{"compound": "AgAlZr", "space_group": "P31m", "system": "neutral native Ag interstitial (Ag_i), 27-atom simulation cell", "method": "r2SCAN+SOC", "density of states within about 0.4 eV of the Fermi level [states/eV per atom]": 0.536}
{"compound": "Ba3Bi2O9Sc", "space_group": "P-3m1", "method": "SCAN", "density of states within about 0.4 eV of the Fermi level [states/eV per atom]": 0.100}
{"compound": "AlCu6Li", "space_group": "P4/mmm", "method": "r2SCAN", "density of states within about 0.4 eV of the Fermi level [states/eV per atom]": 0.281, "energy of mixing from LiCu3 and AlCu3 in the Pm-3m structure [meV/atom]": -15.62}
{"compound": "As2Pd7Te2Zn", "space_group": "C2/m", "system": "In substituting for Pd (In_Pd) (6-fold site), 1 out of 28", "method": "PBEsol", "density of states within about 0.4 eV of the Fermi level [states/eV per atom]": 0.428}